At the LAK on r²SCAN geometries level, an In atom (bonded to 6 O at 2.15 to 2.34 Å) in melt-quenched amorphous InGaZnO$_4$ (quench rate 3 K/ps) (quenched, defect-free, sample ID 4) (remark: such values missed their lab check, which had only other elements; a learned potential made the glass; the sign means little, as η is near 1) shows a ¹¹⁵In quadrupolar coupling constant C_Q of 110 MHz.